Simulation summary

1. quartz (SiO2) in #154, hafnium-oxygen pair (Hf_Si–O_i), charge +2, spin 1, about C1 symmetry, nucleus: O with 2 Si at 1.57 to 1.64 Å, 3.14 Å from the atom with the most spin: DD-PBE0 on HSE06 geometries isotropic ¹⁷O hyperfine constant A_iso -2.20 MHz, ¹⁷O anisotropic HFCC A_aniso (A∥ = A_iso + 2A_aniso) -0.88 MHz, ¹⁷O quadrupole coupling constant -5.43 MHz, atomic spin population (Voronoi partitioning) 0.006 electrons
2. baddeleyite-type HfO2, tungsten-hydrogen pair (W_Hf–H_i), charge 0, spin 1/2, about C1 symmetry, nucleus: O with 2 Hf at 2.04 to 2.14 Å, 1 W at 2.06 Å and 1 H at 2.07 Å, 2.06 Å from the atom with the most spin: DD-PBE0 on HSE06 geometries isotropic ¹⁷O hyperfine constant A_iso 2.35 MHz, ¹⁷O anisotropic HFCC A_aniso (A∥ = A_iso + 2A_aniso) -5.59 MHz, ¹⁷O quadrupole coupling constant -3.58 MHz, atomic spin population (Voronoi partitioning) 0.037 electrons
3. corundum (Al2O3), interstitial tantalum atom (Ta_i), charge -1, spin 1, about C1 symmetry, nucleus: O with 4 Al at 1.83 to 1.98 Å, 3.28 Å from the atom with the most spin: DD-PBE0 on HSE06 geometries (remark: this charge is never the stable one; the ground state is unsure) isotropic ¹⁷O hyperfine constant A_iso -9.72 MHz, ¹⁷O anisotropic HFCC A_aniso (A∥ = A_iso + 2A_aniso) -1.51 MHz, ¹⁷O quadrupole coupling constant 2.16 MHz, atomic spin population (Voronoi partitioning) 0.025 electrons
4. ZrHfO4 in #7, tungsten-oxygen pair (W_Hf–O_i), polar orthorhombic phase, Hf and Zr in alternate (001) planes, charge +1, spin 1/2, about C1 symmetry, nucleus: O with 2 Zr at 2.02 to 2.16 Å and 1 Hf at 2.09 Å, 2.48 Å from the atom with the most spin: r²SCAN on HSE06 geometries (remark: this charge is never the stable one; in a test radical the isotropic part was over 25% off the all-electron value) isotropic ¹⁷O hyperfine constant A_iso -6.01 MHz, ¹⁷O anisotropic HFCC A_aniso (A∥ = A_iso + 2A_aniso) -5.17 MHz
5. MgO in Fm-3m, F on O's site next to Sc on Mg's site, charge 0, spin 1, about Cs symmetry, nucleus: O with 5 Mg at 2.05 to 2.11 Å and 1 Sc at 2.26 Å, 2.26 Å from the atom with the most spin: PBEsol on HSE06 geometries (remark: the ground state is unsure; not a gapped ground state in this method) isotropic ¹⁷O hyperfine constant A_iso -11.9 MHz, ¹⁷O anisotropic HFCC A_aniso (A∥ = A_iso + 2A_aniso) -0.52 MHz, ¹⁷O quadrupole coupling constant -0.18 MHz, atomic spin population (Voronoi partitioning) 0.031 electrons
6. beta-Ga2O3 in #12, lithium-lithium pair (Li_Ga–Li_Ga), charge -1, spin 1/2, on the Ga site with 4 O at a mean 1.84 Å and the Ga site with 4 O at a mean 1.84 Å, about C2 symmetry, nucleus: O with 2 Ga at 1.84 to 1.94 Å and 1 Li at 1.91 Å, with the most spin, mean of 2 alike: DD-PBE0 on HSE06 geometries isotropic ¹⁷O hyperfine constant A_iso -91.7 MHz, ¹⁷O anisotropic HFCC A_aniso (A∥ = A_iso + 2A_aniso) -79.9 MHz, ¹⁷O quadrupole coupling constant 6.20 MHz, atomic spin population (Voronoi partitioning) 0.493 electrons
7. rutile TiO2 in P42/mnm, Ga on Ti's site next to a vacancy of O, charge +2, spin 1/2, about C1 symmetry, nucleus: O with 3 Ti at 1.90 to 2.01 Å, 2.77 Å from the atom with the most spin, mean of 2 alike: hybrid DFT (HSE06) isotropic ¹⁷O hyperfine constant A_iso -5.37 MHz, ¹⁷O anisotropic HFCC A_aniso (A∥ = A_iso + 2A_aniso) -3.95 MHz, ¹⁷O quadrupole coupling constant 1.85 MHz, asymmetry parameter η 0.82, atomic spin population (Voronoi partitioning) 0.021 electrons, atomic s spin population ρ_s (PAW sphere) 0.001 electrons
8. orthorhombic Si2N2O in #36, aluminum-phosphorus pair (Al_Si–P_Si), charge +1, spin 1/2, about C1 symmetry, nucleus: O with 2 Si at 1.62 Å, 2.68 Å from the atom with the most spin: r²SCAN on HSE06 geometries (remark: in a test radical the isotropic part was over 25% off the all-electron value) isotropic ¹⁷O hyperfine constant A_iso -5.17 MHz, ¹⁷O anisotropic HFCC A_aniso (A∥ = A_iso + 2A_aniso) -5.40 MHz